When aluminum incorporated on the silicon sublattice in HfO4Si (I41/amd) (D2d configuration, defect charge -1) is calculated with HSE06 at r2SCAN's lattice, the average Al–O bond length over 4 bonds to the defect Al is 1.727 angstrom.